LDA run on CaTlSeI (space group R3m) finished: minimum optical phonon frequency ω_min at the Γ point (imaginary modes negative) = 51.21 cm-1, direction-averaged optical dielectric constant = 6.218, long-wavelength index of refraction (isotropic average) = 2.494, double refraction (n_e − n_o) = 0.092
optB88-vdW run on ZrV2C (space group Cmcm) finished: theoretical bandgap = 0.00 eV
HSE06 run on Rb2HgGeSe4 (space group I-42m) finished: theoretical bandgap = 2.56 eV
r2SCAN run on wurtzite cadmium monoxide finished: lattice constant a = 3.666 Å, lattice constant c = 5.660 Å, density = 6.474 g cm⁻³, mean NN distance = 2.200 Å, shortest Cd nearest-neighbour distance = 2.200 Å, first-shell Cd bond distance (max.) = 2.229 Å [observed: CdO (cubic, Fm-3m): density 8150 kg/m³ (298 K)]
r²SCAN+rVV10 run on L12 Ni₃Fe, -3% uniaxial deformation along [110] finished: magnetization M = 1.32 μ_B/atom [observed: unstrained Fe0.25Ni0.75 (Pm-3m): saturation moment per atom 1.22 μB (single crystal, 300 K, atomically ordered, volume magnetization)]
rVV10 run on SnSc₄Te₇ (space group P3̄m1) finished: B_0 = 32 GPa
PBEsol run on LiHfCu₄ (space group F4̄3m) finished: formation enthalpy = -0.10 eV per atom
WC run on Zr₄TiZn (space group P4/mmm) (remark: doubtful: it includes the strain energy of another functional's geometry) finished: formation enthalpy = -0.05 eV per atom
r2SCAN run on LaRu₂P₂ (space group I4/mmm) (remark: without LO-TO splitting) finished: highest-frequency Γ mode without LO–TO splitting = 397 cm-1
PBEsol run on TaAgPd (space group Ama2) finished: density of states within about 0.4 eV of the Fermi energy = 0.522 states/eV per atom, G_VRH = 68.05 GPa, polycrystalline Young's modulus (Hill) = 183.6 GPa, ω_max(Γ) of the simulation cell = 203.0 cm-1, alloy formation enthalpy from the Cmcm parent compounds TaPd₂ and TaAg₂ = -30.01 meV/atom, ν_H = 0.349
PBEsol run on InAl2NP2 (space group I-4m2), -4.5% uniaxial strain along [001] finished: volume = 17.3 Å^3/atom
SevenNet-l3i5 (machine-learned potential) run on V₂WNb₂ (space group R3̄m) finished: formation enthalpy = -0.08 eV per atom
PBEsol run on Y₃PdAg₂ (space group P4/mmm), in the Y₃PdZn₂ lattice finished: density of states within about 0.2 eV of the Fermi energy = 0.736 states/eV per atom
HSE06 run on molybdenum monoboride (space group I4₁/amd) finished: density of states within about 0.2 eV of the Fermi energy = 0.260 states/eV per atom
HISS+SOC run on RuPd₃ (space group Pm3̄m) finished: volume = 14.5 Å^3/atom
HSE06 run on Sc3Al2N5 (space group R-3m), +3% biaxial strain in the (0001) plane finished: lattice constant a = 3.153 Å, lattice constant c = 36.81 Å, density = 4.069 g cm⁻³, mean NN distance = 2.177 Å, shortest N nearest-neighbour distance = 2.139 Å, first-shell N bond distance (max.) = 2.238 Å